Simulation summary

Q: What does rev-vdW-DF2 give for the elementary step MoO2Cl2* + * → MoO2Cl* + Cl* on tetragonal MoSi2(112) with Si termination?
A: The r(Mo···Cl) of the scissile bond in the transition structure is 3.00 Å, the imaginary frequency of the transition state (magnitude, rigid slab) is 48 1/cm, the Q_ads^TS (Bader, net) is -2.75 e and the change in forward activation energy on including zero-point energy is -0.02 eV.

Task: estimate the rev-vdW-DF2 result for the reaction MoCp2Cl2* + Al* → MoCp2Cl* + AlCl* on Mo(110) (remark: further bonds break past the saddle).
Answer: r(Mo···Cl) of the scissile bond in the transition structure 2.54 Å, transition-state Cl–Al distance for the bond being formed 3.38 Å, imaginary frequency of the transition state (magnitude, rigid slab) 102 1/cm, Q_ads^TS (Bader, net) -1.08 e and change in forward activation energy on including zero-point energy -0.03 eV